Simulation summary

When the (11-20) Cu4AlSi surface in P3m1 is calculated with r2SCAN, the surface energy is 1.00 J/m2.
When the (1 0 2) Tl4PdI6 surface in P4/mnc is calculated with r²SCAN+rVV10 (remark: perhaps lowered by a distortion), the surface energy is 0.28 J/m2.
We ran r2SCAN on the (1 1 0) double perovskite Sr2VMoO6 surface and found that its surface energy is 1.48 J/m2.
We ran r2SCAN on the (1 1 0) GaAl3As4 surface in I-42m and found that its surface energy is 0.82 J/m2.
When the (0 0 1) Nb3W surface in P4/mmm is calculated with r2SCAN, the surface energy is 2.50 J/m2.
When the (411) surface of In4Bi3 in I-43d is calculated with r²SCAN+rVV10, the surface energy is 0.52 J/m2.
We ran r²SCAN+rVV10 on the (11-26) surface of CdGeS2 in R-3m (remark: may be polar) and found that its surface energy is 0.75 J/m2.
We ran r2SCAN on the (0001) BaHg5 surface in P6/mmm and found that its surface energy is 0.42 J/m2.
We ran r2SCAN on the (1 0 3) AgGaSi2As2P2 surface in P-4 and found that its surface energy is 0.72 J/m2.
When the (1 0 1) surface of bismuthinite (Bi2S3) in Pnma is calculated with r²SCAN+rVV10, the surface energy is 0.36 J/m2.
When the (0 1 0) Zn7Ga24O4N26 surface in Imm2 is calculated with r2SCAN, the surface energy is 0.41 J/m2.
When the (1 0 0) Sr21La6O26 surface in Fm-3m is calculated with r2SCAN, the surface energy is 0.50 J/m2.
When the (0 0 1) Fe14CoAl surface in Cmmm is calculated with r2SCAN, the surface energy is 2.43 J/m2.
We ran r2SCAN on the (10-13) HfTa2As2Se surface in P-6m2 and found that its surface energy is 1.58 J/m2.
We ran r²SCAN+rVV10 on the (0 1 1) NOF3 surface in P21/c and found that its surface energy is 0.10 J/m2.
We ran r²SCAN+rVV10 on the (1 1 -1) Cs2TlAs3P4 surface in Cc and found that its surface energy is 0.18 J/m2.